First-principles data

| formula | symmetry | case | theory | average nearest-neighbor distance ⟨dNN⟩ [Å] | vertical distance between the film's topmost and bottommost nuclei [Å] | shortest interatomic distance [Å] |
|---|---|---|---|---|---|---|
| WGeSi | No. 65 | (100)-oriented surface, 7.0 Å slab | GGA-PBE | 2.562 | 5.099 | 2.499 |
| RuSeTe | No. 31 | (100)-oriented surface, 3.9 Å slab | GGA-PBE | 2.403 | 2.716 | 2.342 |
| TiWGe2Si2 | No. 22 | (110)-oriented surface, 6.2 Å slab | GGA-PBEsol | 2.498 | 5.707 | 2.448 |
| B2NP | No. 160 | (11-20)-oriented surface, 4.4 Å slab | GGA-PBE | 1.617 | 3.624 | 1.448 |